{"formula": "TeSe2", "case": "2D sheet", "xc": "GGA-PBEsol", "CBM depth below vacuum [eV]": 5.1}
{"formula": "Hg2SiS4", "sg": "I-42m, #121", "case": "(101)-oriented surface, 10.1 Å slab", "xc": "GGA-PBEsol", "CBM depth below vacuum [eV]": 4.5}
{"formula": "strontium lanthanum gallate", "sg": "I4mm, #107", "case": "(100)-oriented surface, 9.6 Å slab", "xc": "r²SCAN+D3(BJ)-ATM", "CBM depth below vacuum [eV]": 1.5}
{"formula": "Cd2P3I", "sg": "C2/c, #15", "case": "(010)-oriented surface, 13.9 Å slab", "xc": "BEEF-vdW", "CBM depth below vacuum [eV]": 4.5}